Computed values

formula & system & functional & remark & qB(reacting Al, TS) from Bader charge analysis [e] & qB(reacting O, TS) from Bader charge analysis [e] & qB(reacting H, TS) from Bader charge analysis [e] \\
\hline
amorphous Al₂O₃ with 7.2 OH per 100 Å² of surface & reaction imidazole → N2C3H3* + H* (by N-H scission), surface cell area 1.11 nm² & r2SCAN+rVV10 & one patch of a glass that a learned potential made; the slab has a lower form & 2.58 & -1.32 & 0.63 \\